When Li$_2$NbVS$_4$ [P$\bar{6}$m2] is calculated with DFT (PBEsol), the hole mass (harmonic mean over directions) is 0.827 m_e, the shear modulus (Hill average) is 63.66 GPa, the Young's modulus (Hill average) is 153.8 GPa, the elastic constant C11 is 201.9 GPa and the elastic constant C12 is 51.58 GPa.

When H$_3$GaNF$_3$ [Aem2] ((010) plane strained biaxially by +2.25%, remaining dimensions unchanged) is calculated with DFT (PBEsol) (remark: doubtful), the hole mass (harmonic mean over directions) is 3.914 m_e.

When Xe [Fm$\bar{3}$m] (at 2 GPa) is calculated with r2SCAN+D3(BJ), the hole mass (harmonic mean over directions) is 0.963 m_e.

When Li$_3$AsO$_4$ [P$\bar{4}$3n] is calculated with r2SCAN meta-GGA, the hole mass (harmonic mean over directions) is 1.771 m_e.

We ran HISS on C4H4N8 [P21/c] (at 6 GPa) (remark: doubtful) and found that its hole mass (harmonic mean over directions) is 2.147 m_e.

When Sr4Sn3O10 [I4/mmm] (+0.8% biaxial strain in the (100) plane) is calculated with r2SCAN meta-GGA, the hole mass (harmonic mean over directions) is 1.283 m_e, the energy relative to the unstrained cell is 1.562 meV/atom and the mean in-plane stress, positive in tension is 2.489 GPa.

We ran WC on Ge$_3$SeTe$_2$ [P3m1] and found that its hole mass (harmonic mean over directions) is 0.309 m_e.

When Cd$_4$PbS$_3$Te$_2$ [Cm] (cell parameters taken from Cd$_4$HgS$_3$Te$_2$) is calculated with r2SCAN meta-GGA (remark: doubtful), the hole mass (harmonic mean over directions) is 1.143 m_e.